First-principles data

compound & symmetry & case & functional & surface energy σ [J m⁻²] \\
\hline
NbNiSi(110) & F-43m, #216 & t_film = 8.0 Å & GGA-PBE & 1.78 \\